Q: What does optB88-vdW//rev-vdW-DF2 give for the reaction N2H4* → NH2NH* + H* on Mo(110) precovered with 1.1 PhMe per nm² (1.75 nm² cell) (remark: the same calculation in rev-vdW-DF2 missed its lab check on clean surfaces' barriers; the clean surface's cell may differ in width)?
A: The transition-state energy relative to that on the clean surface, both referenced to the gas phase is 0.12 eV.

Q: What does r2SCAN+rVV10//rev-vdW-DF2 give for the surface reaction SiH3N(CH3)2* → SiH2N(CH3)2* + H* over PtSi(011), Si-terminated, axes b < a < c, with a preadsorbed Pt density of 17.7 per nm² (supercell area of 1.58 nm²) (remark: the same calculation in rev-vdW-DF2 missed its lab check on clean surfaces' barriers; the saddle has no imaginary mode on a rigid slab; it binds differently on the clean surface)?
A: The transition-state energy relative to that on the clean surface, both referenced to the gas phase is -0.18 eV.

Q: What does RPBE//rev-vdW-DF2 give for the reaction Zn(C2H5)2* → Zn(C2H5)* + C2H5* on Ir(111) precovered with 1.9 hfac per nm² (1.61 nm² cell, hfac: hexafluoroacetylacetonate) (remark: the clean surface's cell may differ in width; further bonds break past the saddle)?
A: The transition-state energy relative to that on the clean surface, both referenced to the gas phase is 0.94 eV.

Task: estimate the RPBE//rev-vdW-DF2 result for the reaction Ru(Me-amd)2(CO)2* → Ru(CH3NC(CH3)NCH2)(Me-amd)(CO)2* + H* on Ru(0001) precovered with 1.9 Me-amd per nm² (1.59 nm² cell, Me-amd: N,N'-dimethylacetamidinate) (remark: the clean surface was searched harder than the layer).
Answer: transition-state energy relative to that on the clean surface, both referenced to the gas phase 2.59 eV

Q: What does rev-vdW-DF2 give for the step SiH4* + Br* → SiH3* + HBr* on Si-terminated NbSi2(10-12) at a pre-existing Br coverage of 6.5 per nm² (supercell area of 1.53 nm²) (remark: this method missed its lab check on clean surfaces' barriers; the barrier may be too high, as the path starts above the reactants' lowest state; the surface itself rearranges; the layer rearranges into a higher form than its reference, and a lower one may exist; it binds differently on the clean surface; the clean surface's value is doubtful)?
A: The transition-state energy relative to that on the clean surface, both referenced to the gas phase is 1.73 eV.

Task: estimate the rev-vdW-DF2 result for the dissociation of adsorbed Si3H8 into adsorbed SiH3SiH2SiH2 and H on Ni/Si-terminated NiSi(111) with 6.9 preadsorbed Cl atoms per nm² (supercell area of 1.16 nm²) (remark: this method missed its lab check on clean surfaces' barriers; it binds differently on the clean surface).
Answer: transition-state energy relative to that on the clean surface, both referenced to the gas phase 0.36 eV

Task: estimate the RPBE//rev-vdW-DF2 result for the elementary step Ti(CH3)Cl3* → TiCl3* + CH3* over the Al termination of Al3Ti(110) in the presence of preadsorbed carbon (10.7 atoms/nm²) (supercell area of 1.4 nm²) (remark: the layer has a lower arrangement that the search missed; the surface itself rearranges; counts from the reactant's rearranged layer; the top may be too high, as its layer is in a higher form than the reactant's; may include a further rebuilding of the surface; the clean surface was searched harder than the layer).
Answer: transition-state energy relative to that on the clean surface, both referenced to the gas phase -1.46 eV

Task: estimate the optB88-vdW//rev-vdW-DF2 result for the reaction Rh(acac)(cod)* → Rh(cyclo[CH2CH2CHCHCH2CHCHCH])(acac)* + H* on Rh(211) precovered with 1.1 acac per nm² (1.78 nm² cell, acac: acetylacetonate, cod: 1,5-cyclooctadiene) (remark: the same calculation in rev-vdW-DF2 missed its lab check on clean surfaces' barriers; the clean surface was searched harder than the layer).
Answer: transition-state energy relative to that on the clean surface, both referenced to the gas phase -0.02 eV

Task: estimate the RPBE//rev-vdW-DF2 result for the reaction SiH2I2* → SiH2I* + I* on Si-terminated IrSi(011) (axes b < a < c) precovered with 7.6 Si per nm² (1.57 nm² cell) (remark: DFT didn't follow the whole path; it binds differently on the clean surface; the clean surface's value is doubtful).
Answer: transition-state energy relative to that on the clean surface, both referenced to the gas phase 0.13 eV

Task: estimate the RPBE//rev-vdW-DF2 result for dissociation of adsorbed SiCl4 into adsorbed SiCl3 and adsorbed Cl on Si-terminated MnP-type RhSi(011) (axes b < a < c) precovered with 12.6 Si atoms/nm² (supercell area of 1.58 nm²) (remark: the search may have missed a lower arrangement of the layer; the saddle is mainly another motion than the bond's breaking; it binds differently on the clean surface).
Answer: transition-state energy relative to that on the clean surface, both referenced to the gas phase -0.32 eV

Q: What does r2SCAN+rVV10//rev-vdW-DF2 give for NH3(a) → NH2(a) + H(a) on Si-terminated TaSi2(10-12) predosed to a coverage of 7.9 N atoms/nm² (supercell area of 1.53 nm²) (remark: the same calculation in rev-vdW-DF2 missed its lab check on clean surfaces' barriers; the barrier may be too high, as the path starts above the reactants' lowest state; the surface itself rearranges; the layer rearranges into a higher form than its reference, and a lower one may exist; the search may have missed a lower arrangement of the layer; may include a further rebuilding of the surface)?
A: The transition-state energy relative to that on the clean surface, both referenced to the gas phase is -0.43 eV.

Q: What does RPBE//rev-vdW-DF2 give for the reaction Al(CH3)3* → Al(CH3)2* + CH3* on Al/Rh-terminated RhAl(110) precovered with 3.0 PF3 per nm² (supercell area of 1.01 nm²) (remark: the clean surface's value is doubtful)?
A: The transition-state energy relative to that on the clean surface, both referenced to the gas phase is 0.88 eV.

Q: What does optB88-vdW//rev-vdW-DF2 give for the reaction RuCl2(CO)3* → RuCl2(CO)2* + CO* on Al-terminated RuAl(100) precovered with 3.7 C2H5 per nm² (1.07 nm² cell) (remark: the same calculation in rev-vdW-DF2 missed its lab check on clean surfaces' barriers; it binds differently on the clean surface)?
A: The transition-state energy relative to that on the clean surface, both referenced to the gas phase is 1.09 eV.

Task: estimate the optB88-vdW//rev-vdW-DF2 result for the Al(C2H5)3* → Al(C2H5)2* + C2H5* step on a mixed Al/Sc-terminated Al3Sc(111) slab carrying 6.9 co-adsorbed Cl per nm² (supercell area of 1.16 nm²) (remark: the same calculation in rev-vdW-DF2 missed its lab check on clean surfaces' barriers; the layer rearranges into a higher form than its reference, and a lower one may exist; it binds differently on the clean surface).
Answer: transition-state energy relative to that on the clean surface, both referenced to the gas phase 0.75 eV

Task: estimate the rev-vdW-DF2 result for the reaction AlH(CH3)2* → Al(CH3)2* + H* on Al-terminated Al3Ta(110) precovered with 8.6 Cl per nm² (1.4 nm² cell) (remark: this method missed its lab check on clean surfaces' barriers; the layer has a lower arrangement that the search missed; the surface itself rearranges; counts from the reactant's rearranged layer; may include a further rebuilding of the surface; the barrier may be too low, as DFT didn't follow the whole path; it binds differently on the clean surface).
Answer: transition-state energy relative to that on the clean surface, both referenced to the gas phase 0.16 eV

Task: estimate the RPBE//rev-vdW-DF2 result for the reaction NiCp(NO)* → Ni(cyclo[CCHCHCHCH])(NO)* + H* on Si-terminated NiSi2(111) precovered with 15.6 Ni per nm² (supercell area of 1.15 nm²) (remark: it binds differently on the clean surface).
Answer: transition-state energy relative to that on the clean surface, both referenced to the gas phase -1.31 eV

Task: estimate the RPBE//rev-vdW-DF2 result for the reaction Co(CH2CHCH2)(CO)3* → Co(CO)3* + CH2CHCH2* on Si-terminated CoSi2(111) precovered with 16.1 Si per nm² (1.49 nm² cell) (remark: it binds differently on the clean surface; the clean surface's value is doubtful).
Answer: transition-state energy relative to that on the clean surface, both referenced to the gas phase 0.02 eV

Q: What does optB88-vdW//rev-vdW-DF2 give for the reaction Ni(dmap)2* → Ni(CH3N(CH3)CH2C(CH3)O)(dmap)* + H* on Al/Ni-terminated NiAl(110) precovered with 7.3 CH3 per nm² (1.64 nm² cell, dmap: 1-dimethylamino-2-propoxide) (remark: the same calculation in rev-vdW-DF2 missed its lab check on clean surfaces' barriers; it binds differently on the clean surface)?
A: The transition-state energy relative to that on the clean surface, both referenced to the gas phase is 1.39 eV.

Task: estimate the RPBE//rev-vdW-DF2 result for SiH4* → SiH3* + H* over Ni-terminated δ-Ni2Si(100) (axes b < a < c) in the presence of 13.4 Si per nm² (supercell area of 1.05 nm²) (remark: the surface itself rearranges; it binds differently on the clean surface).
Answer: transition-state energy relative to that on the clean surface, both referenced to the gas phase 1.91 eV

Q: What does optB88-vdW//rev-vdW-DF2 give for the reaction Cu(Me-amd)* → Cu* + Me-amd* on Al-terminated θ-CuAl2(001) precovered with 15.7 Al per nm² (1.46 nm² cell, Me-amd: N,N'-dimethylacetamidinate) (remark: the same calculation in rev-vdW-DF2 missed its lab check on clean surfaces' barriers; the clean surface was searched harder than the layer; the clean surface's value is doubtful)?
A: The transition-state energy relative to that on the clean surface, both referenced to the gas phase is -0.14 eV.

Task: estimate the r2SCAN+rVV10//rev-vdW-DF2 result for SiH3Cl* decomposition to SiH3* + Cl* over Co/Si-terminated CoSi(100) with 13.7 atoms/nm² of predeposited silicon (supercell area of 1.17 nm²) (remark: the same calculation in rev-vdW-DF2 missed its lab check on clean surfaces' barriers; the slab's lower magnetic state isn't used; it binds differently on the clean surface).
Answer: transition-state energy relative to that on the clean surface, both referenced to the gas phase 1.72 eV

Task: estimate the r2SCAN+rVV10//rev-vdW-DF2 result for the reaction H2O* + O* → 2 OH* on Ru/Si-terminated CsCl-type RuSi(110) precovered with 14.4 Si per nm² (supercell area of 0.97 nm²) (remark: the same calculation in rev-vdW-DF2 missed its lab check on clean surfaces' barriers; the surface itself rearranges; it binds differently on the clean surface).
Answer: transition-state energy relative to that on the clean surface, both referenced to the gas phase -0.85 eV